First-principles data

We ran r²SCAN ΔSCF on r²SCAN+rVV10 geometries on a Cl atom (bonded to Si, and to Ti of the surface; one of 2 alike) of intact adsorbed SiCl2 on pristine C54 TiSi₂(001) (coverage 0.64 per nm²) (remark: not checked against measurements; the thin slab distorts; the surface is metastable, as it has a lower form; at best metastable, as a reacted form is lower) and found that its ΔBE(Cl 2p3/2) vs. Cl bonded to Si in SiCl₂(g) (adsorbate-free surface work function Φ added) is -2.81 eV, its Cl 2p3/2 BE shift, initial-state part (adsorbate-free surface WF added, reference: Cl bonded to Si in gas-phase SiCl₂) is -0.09 eV and its Cl 2p3/2 BE shift due to final-state effects, referenced to Cl bound to Si in SiCl₂ vapor (WF of the adsorbate-free surface added to the BE) is -2.72 eV.

We ran PW6B95-D3(BJ)//ωB97X-D3(BJ) on the gas-phase reaction Hf(MeCp)2(CH3)2 + Si(OH)(CH3)(OSiH3)2 → Hf(OSi(CH3)(OSiH3)2)(MeCp)(CH3)2 + MeCpH (second reactant: a molecular model of a silanol beside a methyl; surface modeled: a low-k organosilicate; MeCpH: 1-methylcyclopentadiene) (remark: not checked against measurements; part of the path wasn't followed, so the barrier may be higher) and found that its singlet TS enthalpy relative to isolated reactants (T = 298 K) is 49.9 kJ mol⁻¹.

When Si₂Cl₆(ads) → SiCl₂SiCl₃(ads) + Cl(ads) on Si-terminated CoSi₂(111) at an Cl precoverage of 8.1 nm⁻² (1.12 nm² cell) is calculated with RPBE//rev-vdW-DF2 (remark: the saddle has no imaginary mode on a rigid slab; the surface itself rearranges; the layer rearranges into a higher form than its reference, and a lower one may exist; the saddle is mainly another motion than the bond's breaking), the transition-state level on the energy profile, with the gas-phase reactant as zero is 5.64 eV and the change in transition-state energy from the clean surface, with both energies relative to the gas is 3.94 eV.

When As on Si's site next to S on O's site in alpha-quartz SiO2 (space group P3221) (in its lowest form at each charge) is calculated with DFT-HSE06 (remark: not checked against measurements), the relaxation volume for q = +1, E_F at the VBM is 12.8 Å3, the relaxation volume in charge state +1 with the Fermi level at the conduction band minimum is 29.6 Å3, the strain derivative of the defect formation energy, dE_f/dε, for biaxial tension in the (001) plane, q = +1, E_F at the VBM is -46 meV/%, the dE_f/dε for uniaxial stress ∥ [100] (ε > 0 in tension, q = +1, E_F = E_VBM, min. over orientations) is -47 meV/% and the strain coefficient of the formation energy (tension positive) for uniaxial loading along [100] with free lateral relaxation, most positive over orientations, charge +1, Fermi level at E_V is 1 meV/%.

When Na at the Al position (NaAl) in Al₃InAs₄ (space group P4̄3m, cubic) (an ordered alloy) is calculated with DD-RSH-CAM (remark: not converged with the cell's size), the zero-phonon energy for electron capture at a centre of charge -1 is 1.34 eV, the reorganization energy for electron capture by the q = -1 defect is 0.27 eV, the mean energy of the phonons coupled to electron capture by a center of charge -1 is 26 meV, the lower bound on the electron–phonon coupling strength (Huang–Rhys S) for electron capture at defect charge -1 is 10.4, the classical CC-diagram barrier to nonradiative electron trapping by a defect of charge -1 is 1.06 eV and the emission peak energy for radiative electron capture in charge state -1 is 1.07 eV.

We ran HISS on a pair made of a Zn vacancy and N at the O position (VZn–NO) in B4 ZnO (net spin 1 μB at charge +2 and 2 μB at charge +1) (remark: one charge is never the lowest (negative U); the same atoms are lower as another defect; it has rearranged away from the named sites; one vibration describes it poorly; such values missed their lab check) and found that its effective vibrational quantum ħΩ at charge +2 along the generalized coordinate Q between charge states +2 and +1 is 65 meV and its effective vibrational quantum ħΩ at charge +1 along the generalized coordinate Q between charge states +2 and +1 is 26 meV.

We ran r²SCAN ΔSCF on a pair made of Ta at the Zr position and Sc at the Zr position (TaZr–ScZr) in monoclinic ZrO₂ (space group P2₁/c, monoclinic) (charge 0, atom: O with 1 Ta at 2.04 Å, 2 Zr at 2.16 to 2.27 Å and 1 Sc at 2.39 Å, 2.0 Å from the defect) (remark: such values missed their lab check) and found that its O 1s core-level shift relative to the same site in the perfect crystal is 0.05 eV, its ΔE_B(O 1s) relative to the perfect-crystal O site average is 0.27 eV, its initial-state component of the oxygen 1s XPS chemical shift, referenced to the same crystallographic site in the defect-free host is 0.09 eV and its final-state term of the O 1s CLS (referenced to the equivalent site in the defect-free bulk) is -0.04 eV.

We ran PBEsol ΔSCF on r²SCAN+rVV10 geometries on a C atom (bonded to O and Mo; one of 6 alike) of intact adsorbed Mo(CO)6 on amorphous HfO2 with 6.7 F per nm² (coverage 0.84 per nm²) (remark: not checked against measurements; one small patch, and a learned potential made the glass; the surface is metastable, as it has a lower form) and found that its C 1s XPS binding-energy shift w.r.t. C bonded to O and Mo in gas-phase hexacarbonylmolybdenum(0) is -0.08 eV.

We ran DD-r²SCAN on Hf at the In position (HfIn) in zincblende InP (in its lowest form at each charge) and found that its relaxation volume for q = +1, E_F at the VBM is 2.3 Å3, its relaxation volume in charge state +1 with the Fermi level at the conduction band minimum is 16.4 Å3, its strain derivative of the defect formation energy, dE_f/dε, for biaxial tension in the (001) plane, q = +1, E_F at the VBM is -9 meV/% and its formation energy strain slope, uniaxial tension ∥ [110], q = +1, E_F − E_VBM = 0 is -5 meV/%.

We ran ωB97X-D3(BJ) on gaseous GaCl2(iPr-amd)⁺ (doublet, cation of: dichloro(N,N'-diisopropylacetamidinato)gallium) and found that its distance from central Ga to ligand Cl is 2.104 Å, its distance from central Ga to ligand N is 2.049 Å, its Cl–Ga–Cl interatomic angle is 128 °, its minimum bond angle θ(Cl–Ga–N) is 111 °, its maximum bond angle θ(Cl-Ga-N) is 113 ° and its N–Ga–N interatomic angle is 63 °.

When wurtzite ZnO with Li on 16.7% of the cation sites and Ga on 16.7% of the cation sites (stress-free, one quasi-random Zn32Li8Ga8O48 cell, single domain) is calculated with DFT-HSE06 (remark: not checked against measurements), the stiffness matrix element C11 is 180 GPa, the stiffness matrix element C12 is 91 GPa, the stiffness matrix element C13 is 78 GPa, the stiffness matrix element C33 is 175 GPa and the stiffness matrix element C44 is 43 GPa.

We ran r²SCAN on HSE06 geometries on vanadium at the La position in hexagonal La₂O₃ (space group P3̄m1, trigonal) (charge 0, spin 1, about C3v symmetry, nucleus: O with 1 V at 1.97 Å and 3 La at 2.36 Å, 1.97 Å from the atom with the most spin) and found that its ¹⁷O quadrupole coupling constant is -2.46 MHz and its Voronoi atomic spin population ρ is 0.061 electrons.

We ran rev-vdW-DF2//r²SCAN+rVV10 on the ligand transfer F* + SiBr4 → Br* + SiFBr3, which hands Br to a top In atom (originally bonded to 3 O and 3 F) on In₂O₃(111) (bixbyite, Ia-3, fluorinated surface, 3.4 F/nm²) (1.78 nm² cell) (remark: r2SCAN+rVV10 missed its lab check on barriers; a higher saddle may lie on the way; a lower path may exist; the barrier may be largely the molecule's release from another site; the reagent may bind far more strongly at the surface's O) and found that its E_a from the adsorbed state is 1.04 eV and its overall activation barrier including product desorption (maximum energy increase from any state to a subsequent one) is 1.04 eV.

We ran G0W0@ωB97X-D3(BJ)//ωB97X-D3(BJ) on gaseous SiCl(NMe2)2 (name: chlorobis(dimethylamido)silicon) (remark: not checked against measurements) and found that its E_B of occupied level 19 (numbered from the HOMO, degenerate levels grouped) is 20.5 eV, its E_B of occupied level 20 (numbered from the HOMO, degenerate levels grouped) is 21.1 eV, its E_B of occupied level 21 (numbered from the HOMO, degenerate levels grouped) is 23.1 eV, its E_B of occupied level 22 (numbered from the HOMO, degenerate levels grouped) is 24.6 eV, its E_B of occupied level 23 (numbered from the HOMO, degenerate levels grouped) is 27.8 eV and its E_B of occupied level 24 (numbered from the HOMO, degenerate levels grouped) is 28.2 eV.

We ran DD-r²SCAN on a pair made of a Si vacancy and B at the C position (VSi–BC) in 4H-SiC (space group P6₃mc, hexagonal) (on the hexagonal site of C and the quasi-cubic site of Si, net spin 1 μB at charge -2 and 0 μB at charge -3) (remark: the same atoms are lower as another defect; such values missed their lab check) and found that its photoluminescence linewidth at 0 K for recombination of a valence-band hole with the defect in charge state -3 is 0.35 eV.

We ran RPBE//rev-vdW-DF2 on the elementary step *HCHO → *HCO + *H on Ru(0001) in the presence of 1.9 adsorbed MeCp per nm² (1.59 nm² cell) and found that its forward barrier E_a,fwd, referenced to the adsorbed reactant is 0.04 eV.